First-principles data

At the transition-state theory on r2SCAN+rVV10 (no better than guessing on published processes) level, the initial uptake of tetrakis(dimethylamido)molybdenum with no inhibitor on TiN(100) (bare) versus OH-terminated a-Al2O3 at 7.2 per nm² (precursor pressure of 10 Pa) (remark: this method missed its lab check on sticking probabilities; first steps on ideal surfaces, not a film's selectivity; one patch of a glass that a learned potential made; the slab has a lower form; this approach missed its lab check on selectivity; uptake on TiN(100) may be too high) shows a decimal log of the ratio of uptake rates on TiN(100) and on Al2O3 at 150 °C of 0.0, a decimal log of the ratio of uptake rates on TiN(100) and on Al2O3 at 250 °C of 0.0 and a decimal log of the ratio of uptake rates on TiN(100) and on Al2O3 at 350 °C of 0.3.